r2SCAN+rVV10 gives dimethylamine (DMA) on clean Cu(100) (molecular adsorbate, areal density 0.99 nm⁻²) a net Bader charge of the adsorbate of 0.06 e and a ΔΦ of -0.97 eV.
rev-vdW-DF2 gives SiH2SiH2 adspecies on the Si termination of tetragonal WSi2(112) (remark: some starts fell apart, so it may be short-lived) a net Bader charge of the adsorbate of 0.07 e, an adsorption-induced work function change at a coverage of one adsorbate per 1.24 nm² of 0.01 eV and a top harmonic vibrational frequency of the adsorbed species of 2122 1/cm.
rev-vdW-DF2 predicts that CH2C(C)C(CHC)CHCHCC on Ru(10-11) has a net Bader charge of the adsorbate of -1.89 e, an adsorption-induced work function change at a coverage of one adsorbate per 1.59 nm² of -0.61 eV and a top harmonic vibrational frequency of the adsorbed species of 3105 1/cm.
r2SCAN+rVV10 gives NMe3 adsorbed on bare cubic TaN(100), distorted (molecular adsorbate, areal density 0.65 nm⁻²) (remark: the thin slab distorts; the surface is metastable, as it has a lower form) a net Bader charge of the adsorbate of 0.00 e and a ΔΦ of -0.63 eV.
rev-vdW-DF2 predicts that Ir(EtCp)(cod) adsorbed on Ir(111) precovered with 0.6 (EtCp) per nm² (1.61 nm² cell, cod: 1,5-cyclooctadiene) has a net Bader charge of the adsorbate of 0.09 e, a Δφ on adsorption of -0.54 eV and a top harmonic vibrational frequency of the adsorbed species of 3148 1/cm.
rev-vdW-DF2 gives MoHCp2 adsorbed on Mo/Si-terminated tetragonal MoSi2(110) a net Bader charge of the adsorbate of -0.42 e, an adsorption-induced work function change at a coverage of one adsorbate per 1.61 nm² of -0.49 eV and a top harmonic vibrational frequency of the adsorbed species of 3154 1/cm.
rev-vdW-DF2 predicts that the Al[CH3CH(CH2)CH3]3F adsorbate on the Al-terminated Al3Ta(110) slab has a net Bader charge of the adsorbate of -1.04 e, an adsorption-induced work function change at a coverage of one adsorbate per 1.86 nm² of 0.25 eV and a top harmonic vibrational frequency of the adsorbed species of 3001 1/cm.
rev-vdW-DF2 gives CHCHCCH adsorbed on Rh(111) a net Bader charge of the adsorbate of -0.47 e, an adsorption-induced work function change at a coverage of one adsorbate per 1.01 nm² of -0.59 eV and a top harmonic vibrational frequency of the adsorbed species of 3013 1/cm.
r2SCAN+rVV10 gives OH on the bare GaN(10-10) surface (molecular adsorbate, areal density 1.01 nm⁻²) a net Bader charge of the adsorbate of -0.66 e, an E_vac(after adsorption) − E_vac(before adsorption) of 0.46 eV and an adsorbate magnetic moment, Hirshfeld spin analysis, magnitude of 0.01 Bohr magnetons.
r2SCAN+rVV10 predicts that W(NtBu)2(NMe2)2 adsorbed on β-Si3N4(0001) with 6.0 F and 6.0 NH per nm² (molecular adsorbate, areal density 0.67 nm⁻²) has a net Bader charge of the adsorbate of 0.05 e and an E_vac(after adsorption) − E_vac(before adsorption) of -0.18 eV.
rev-vdW-DF2 predicts that Co/Si-terminated CoSi2(110) with adsorbed SiCl has a net Bader charge of the adsorbate of 0.03 e, an adsorption-induced work function change at a coverage of one adsorbate per 1.21 nm² of 0.09 eV and a top harmonic vibrational frequency of the adsorbed species of 512 1/cm.
r2SCAN+rVV10 gives H2S/α-Al2O3(1-102) (clean surface) (molecular adsorbate, areal density 0.82 nm⁻²) (remark: at best metastable, as a reacted form is lower in r2SCAN+rVV10) a net Bader charge of the adsorbate of 0.02 e and an E_vac(after adsorption) − E_vac(before adsorption) of -0.50 eV.
r2SCAN+rVV10 gives adsorbed NbCl5 on TMS-capped α-cristobalite SiO2(101), 2.4 O-TMS/nm² and 2.4 OH/nm² (molecular adsorbate, areal density 0.61 nm⁻²) (remark: distant slab atoms move, so it may depend on the cell's size; one of several forms of this termination) a net Bader charge of the adsorbate of -0.05 e and an E_vac(after adsorption) − E_vac(before adsorption) of 0.37 eV.
rev-vdW-DF2 gives CCC adsorbed on Al-terminated γ-TiAl(110) a net Bader charge of the adsorbate of -3.83 e, an adsorption-induced work function change at a coverage of one adsorbate per 1.37 nm² of -0.05 eV and a top harmonic vibrational frequency of the adsorbed species of 1309 1/cm.
rev-vdW-DF2 gives CH2C(O)CHC(CH2)O on the Ni/Si-terminated NiSi(010) surface (b < a < c setting) a net Bader charge of the adsorbate of -2.12 e, an adsorption-induced work function change at a coverage of one adsorbate per 1.16 nm² of -0.50 eV and a top harmonic vibrational frequency of the adsorbed species of 3144 1/cm.
r2SCAN+rVV10 gives atomic H adsorbed on amorphous HfO2 with 6.7 F per nm² (coverage of 0.84 nm⁻²) (remark: one small patch, and a learned potential made the glass; the surface is metastable, as it has a lower form) a net Bader charge of the adsorbate of 0.60 e, an E_vac(after adsorption) − E_vac(before adsorption) of -0.32 eV and an adsorbate magnetic moment, Hirshfeld spin analysis, magnitude of 0.00 Bohr magnetons.
r2SCAN+rVV10 predicts that CHF3 on OH/H-terminated Si(100)-(2×1), one of each per dimer, with the OH groups all on one side of the dimer row (molecular adsorbate, areal density 0.85 nm⁻²) has a net Bader charge of the adsorbate of -0.03 e and an E_vac(after adsorption) − E_vac(before adsorption) of 0.02 eV.
r2SCAN+rVV10 gives clean beta-phase Ga2O3(010) substrate after HCOOH adsorption (molecular adsorbate, areal density 0.73 nm⁻²) (remark: the surface is metastable, as it has a lower form; at best metastable, as a reacted form is lower in r2SCAN+rVV10; a bond of the surface opens) a net Bader charge of the adsorbate of -0.14 e and an E_vac(after adsorption) − E_vac(before adsorption) of 0.03 eV.
rev-vdW-DF2 predicts that Mo(CH2CHCHCH2)2(CH2CHCCH2) on Mo(110) has a net Bader charge of the adsorbate of -3.42 e, an adsorption-induced work function change at a coverage of one adsorbate per 1.75 nm² of -0.99 eV and a top harmonic vibrational frequency of the adsorbed species of 3040 1/cm.
rev-vdW-DF2 gives cyclo[CH(SiI)CHCHCHCH] adsorbed on the Ni-terminated (100) surface of δ-Ni2Si (lattice axes b < a < c) a net Bader charge of the adsorbate of -0.15 e, an adsorption-induced work function change at a coverage of one adsorbate per 1.05 nm² of -0.55 eV and a top harmonic vibrational frequency of the adsorbed species of 3064 1/cm.
rev-vdW-DF2 gives Co(0001) with adsorbed cyclo-CH2CH2CH2CH2CH a net Bader charge of the adsorbate of -0.30 e, an adsorption-induced work function change at a coverage of one adsorbate per 0.85 nm² of -1.21 eV and a top harmonic vibrational frequency of the adsorbed species of 2997 1/cm.
rev-vdW-DF2 predicts that Rh(CH3C(CH2)CH3)(PF3)2 adsorbed on Al/Rh-terminated RhAl(110) (remark: a bond is so stretched that an adsorbate may be little more than its pieces; some starts fell apart, so it may be short-lived) has a net Bader charge of the adsorbate of -0.83 e, an adsorption-induced work function change at a coverage of one adsorbate per 1.77 nm² of -0.23 eV and a top harmonic vibrational frequency of the adsorbed species of 3116 1/cm.
r2SCAN+rVV10 predicts that SiMe3(NEt2) adsorbed on bare Cu2O(111) (molecular adsorbate, areal density 0.81 nm⁻²) (remark: the surface is metastable, as it has a lower form) has a net Bader charge of the adsorbate of 0.11 e and an E_vac(after adsorption) − E_vac(before adsorption) of -1.28 eV.
rev-vdW-DF2 gives N/Ti-terminated TiN(100) with adsorbed TiHN a net Bader charge of the adsorbate of -0.33 e, an adsorption-induced work function change at a coverage of one adsorbate per 1.07 nm² of 0.23 eV and a top harmonic vibrational frequency of the adsorbed species of 1347 1/cm.
r2SCAN+rVV10 predicts that EtOH adsorbed on bare AlN(10-10) (molecular adsorbate, areal density 1.08 nm⁻²) (remark: at best metastable, as a reacted form is lower in r2SCAN+rVV10) has a net Bader charge of the adsorbate of -0.06 e and an E_vac(after adsorption) − E_vac(before adsorption) of -1.12 eV.
r2SCAN+rVV10 gives H2O adsorbed on diamond(100)-(2×1), with one H on each dimer atom (coverage 0.99 per nm², intact) a net Bader charge of the adsorbate of -0.01 e and an E_vac(after adsorption) − E_vac(before adsorption) of 0.18 eV.
rev-vdW-DF2 gives SiClF2 adsorbed on Si-terminated IrSi(011) (axes b < a < c) (remark: some starts fell apart, so it may be short-lived) a net Bader charge of the adsorbate of 0.13 e, an adsorption-induced work function change at a coverage of one adsorbate per 1.57 nm² of 0.14 eV and a top harmonic vibrational frequency of the adsorbed species of 859 1/cm.
rev-vdW-DF2 predicts that CHC adsorbate on Mo5Si3(110), Si-terminated has a net Bader charge of the adsorbate of -1.30 e, an adsorption-induced work function change at a coverage of one adsorbate per 1.01 nm² of -0.21 eV and a top harmonic vibrational frequency of the adsorbed species of 3118 1/cm.
r2SCAN+rVV10 predicts that Co(CO)3(NO) adsorbed on hydroxylated anatase TiO2(001), with 4.7 terminal OH per nm² (coverage 0.78 per nm², intact) (remark: the real surface's reconstruction is left out) has a net Bader charge of the adsorbate of 0.00 e and an E_vac(after adsorption) − E_vac(before adsorption) of -0.04 eV.
r2SCAN+rVV10 predicts that SiF4 adsorbed on amorphous InGaZnO4 with 6.9 OH per nm² (coverage 0.86 per nm², intact) (remark: one small patch, and a learned potential made the glass; the surface is metastable, as it has a lower form; a bond of the surface opens) has a net Bader charge of the adsorbate of -0.06 e and an E_vac(after adsorption) − E_vac(before adsorption) of 0.63 eV.
r2SCAN+rVV10 predicts that O3 on a Si0.5Ge0.5(100) slab with Si-bound OH and Ge-bound H on each dimer, on alternating sides of the row (molecular adsorbate, areal density 0.82 nm⁻²) (remark: the gap nearly closes, so it's sensitive to the cell and method; one random arrangement of the alloy; at best metastable, as a reacted form is lower in r2SCAN+rVV10; a bond of the surface opens; some Bader basins are ill defined) has a net Bader charge of the adsorbate of -1.68 e.
r2SCAN+rVV10 gives SO2 on hydroxylated monoclinic ZrO2(-111) with 4.5 bridging OH per nm² (molecular adsorbate, areal density 0.75 nm⁻²) (remark: a bond of the surface opens) a net Bader charge of the adsorbate of -0.17 e and an E_vac(after adsorption) − E_vac(before adsorption) of 0.08 eV.